DFT results

HfZrO4 (HZO) in Pc (at p = 4.5 GPa) was studied in DFT-r2SCAN (remark: doubtful), where its mh* (harmonic average over directions) equals 2.799 m_e. Within DFT (LDA), Sc2YAlO6 in R3 (remark: doubtful) is found to have a mh* (harmonic average over directions) of 1.291 m_e. Cd3ZnS2Se2 in Pm (-1.5% uniaxial strain along [010]) was studied in DFT-PBE, where its mh* (harmonic average over directions) equals 0.237 m_e, its strain energy equals 1.030 meV atom⁻¹ and its applied uniaxial stress (σ > 0 for tension) equals -0.737 GPa. Within DFT-PBE, YLaBr3Cl3 in P-6 (remark: doubtful) is found to have a mh* (harmonic average over directions) of 1.014 m_e.